Calculated properties

Compound  System  Method  Remark  Result
Zr-substituted wurtzite GaN (cation-site fraction 12.5%) with compensating cation vacancies (cation-site fraction 4.17%)  0 GPa, one Ga₄₀Zr₆N₄₈ quasirandom supercell, lowest of the unconstrained ferroelectric switching paths found, 48 formula units  r2SCAN  not checked against measurements  ΔE_sw (switching barrier) 82.4 meV per formula unit
a-InZnO (In:Zn = 1:1)  O atom (of a hydroxyl; neighbours Zn at 1.96 Å (which has 5 O), Zn at 2.05 Å (4 O), In at 2.25 Å (5 O); H at 0.976 Å; 0.98 Å from the defect) at interstitial H (charge +1; as a hydroxyl; nearest metals Zn at 2.3 Å, Zn at 2.5 Å, In at 2.7 Å, Zn at 2.7 Å and In at 2.9 Å)  HSE06 ΔSCF on r2SCAN geometries  a learned potential made the glass; includes a lasting rearrangement of the glass; without the cell's charged background, about 0.2 eV higher per unit of positive charge  O 1s core-level shift (CLS) from the mean O binding energy in the pristine film 2.07 eV
Cl-covered Si(001)-2×1  reaction Sn (second layer) + Si (top layer) → Sn (top layer) + Si (second layer) (direct exchange between the top two layers; the two bonded atoms swap places directly, with no adatom or vacancy to help), 2.36 nm² cell  RPBE//r2SCAN+rVV10  not checked against measurements  forward reaction barrier, E_a,fwd 2.97 eV; ΔE‡_rev 3.04 eV
CaTiO₃-based perovskite alloy with 4 La on the Ca sublattice and 4 Al on the Ti sublattice per 8 formula units  single quasirandom configuration, fully relaxed at zero pressure  PBEsol  not checked against measurements; the perovskite cell's tilts and polarity may come from its cation order  formation energy relative to 0.5 perovskite CaTiO₃ + 0.5 perovskite LaAlO₃ 65.2 meV per formula unit
WSe₂ (2H, freestanding monolayer, 2% biaxial tension) with W in place of one Se atom  -  HSE06  not checked against measurements  formation energy when neutral (from bcc W and solid Se) 6.32 eV; formation energy at q = 0 under tungsten-rich conditions 5.36 eV; formation energy at q = 0 under selenium-rich conditions 8.22 eV
amorphous indium gallium zinc oxide with an atomic ratio of In:Ga:Zn = 3:1:2  Zn atom (bonded to 4 O; 3.45 Å from the defect) at interstitial H (charge -1; as a hydroxyl; nearest metals Zn at 2.2 Å, In at 2.5 Å, In at 2.7 Å, Ga at 3.3 Å and Ga at 3.3 Å)  HSE06 on r2SCAN geometries  such values missed their lab check; a learned potential made the glass; the structure isn't a minimum in HSE06; it may ionize in a larger cell; metals trap two of the electrons, and in HSE06 such forms are almost never as stable as charge +1; includes a lasting rearrangement of the glass; the sign means little, as η is near 1  ⁶⁷Zn NQCC (C_Q) 23.7 MHz
[TaO(OH)₄(H₂O)]⁻ + H₂O₂ = [Ta(O₂)(OH)₄(H₂O)]⁻ + H₂O (aqueous)  ligand, in any protonation state: peroxide  PBE0-D3(BJ)/SMD//B3LYP-D4 with 12 explicit outer waters  not checked against measurements, and ωB97M-V/SMD's mean absolute error on binding constants is 1.8 log units  log10 equilibrium constant (25 °C) 6.7
the aqueous cleavage of the Si-H bond of SiH(SiH3)2-H (a cluster model of silicon) by F⁻  4 further explicit waters, etchant at 1 mol/L, associative path  DLPNO-CCSD(T)/CBS//B3LYP-D4 plus ωB97M-V/SMD solvation  this method missed its lab check  Gibbs free energy of activation ΔG‡ at 25 °C for the greatest climb from the reactants or any previously reached minimum 123.2 kJ mol⁻¹; base-10 logarithm of the per-bond Eyring rate in s⁻¹ at 25 °C and an etchant concentration of 1 mol L⁻¹ -8.8
H-capped Si(111) with H bonded 1:1 to the top-layer Si atoms  O atom (in C5H3F6O2; bonded to H and C; donating an H bond to O) of reacted hexafluoroacetylacetone (enol) (turned into C5H3F6O2 (with H from the slab, on Si)), surface coverage 0.87 nm⁻²  HSE06 ΔSCF on r2SCAN+rVV10 geometries  its lab check passed, but had no case like this; other products may be lower  O 1s BE (vs. E_vac of the adsorbate-free surface, one-point calibration to experiment) 538.17 eV
5-atom W cluster on single-layer hexagonal BN  lowest-energy flat-lying configuration  r2SCAN+rVV10  -  minimum intra-cluster W-W bond length 2.27 Å; minimum distance to surface N atoms 2.14 Å; Σq_Bader over the cluster atoms 1.23 e; net spin magnetization of the cluster by Hirshfeld partitioning 1.8 μB; binding energy of the cluster to the surface, relative to the free cluster in the same frozen geometry (positive if bound) 3.22 eV
free-standing (110) slab of tetragonal (P42/nmc) HfO₂ with 2 cation layers  indices referred to a 3.6 × 3.6 × 5.2 Å cell, in-plane lattice parameters optimized, as-cut areas used, clean surfaces, symmetry-constrained  r2SCAN+rVV10  this method missed its lab check; the film left that phase as it relaxed, and what it became depends on the search  interlayer relaxation between cation layers 1 and 2 relative to the bulk (numbered from the surface, averaged over both faces) 6.8 %
a free-standing (001) film of 6 cation layers cut from tetragonal (P42/nmc) Hf0.5Zr0.5O2  indexed on a 3.6 × 3.6 × 5.2 Å cell, Hf and Zr in alternate planes, with 2 H2O taken up on each face per 26 Å² cell  PBEsol on r2SCAN+rVV10 geometries  not checked against measurements; it may have no barrier to the lower form; only metastable  formation energy relative to monoclinic P21/c bulk and gas-phase H₂O at 0 K 52.4 meV per cation
N₂O adsorbed on non-crystalline SiO₂ after drying, with strained, exposed Si atoms and 1.4 free OH per square nanometre  adsorbed as the whole molecule, 0.69 per square nanometre  r2SCAN+rVV10  one small patch, and a learned potential made the glass; the surface is metastable, as it has a lower form  net Bader charge of the adsorbate -0.02 e; ΔE_vac on adsorption -0.09 eV
the gas-phase dissociative electron attachment e⁻ + HfF3(OH) → HfF3⁻ + OH  -  r2SCAN-D4//ωB97X-D3(BJ)  not checked against measurements  0 K thermochemical limit for the reaction 4.64 eV
carbon-doped oxide (SiCOH) with one CH3 per Si (amorphous Si₂₂C₂₂O₃₃H₆₆ model)  reaction Si-CH3 + NH3 → Si-NH2 + CH4 of one molecule with one Si-CH3 bond, representative scissile bond of 1.84 Å, attacked Si center bearing 3 O and 1 C, departing C bearing 3 H and 1 Si, angled 109°, 111° and 113° from that bond  r2SCAN on r2SCAN+rVV10 geometries  the same calculation in r2SCAN+rVV10 missed its lab check on reaction energies; the glass is a bond-switching model  ΔE_rxn (vs. free molecule + empty glass, by-product removed to the gas phase, negative = favourable) -0.74 eV
the gas-phase dissociative ionization e⁻ + InHMe2 → InHMe⁺ + CH3 + 2 e⁻  -  r2SCAN-D4//ωB97X-D3(BJ)  not checked against measurements  0 K thermochemical limit for the reaction 8.76 eV